Calculated properties

tetragonal BiSn₂Ga₂ (space group I4/mmm), neutral bismuth vacancy, periodic cell with 25 atoms
functional: DFT (r2SCAN)
N(E) within ~0.4 eV of E_F: 0.478 states/eV per atom